Simulation summary

- LuLaTa2O8 (space group P2): PBEsol electron effective mass m* 1.77 m_e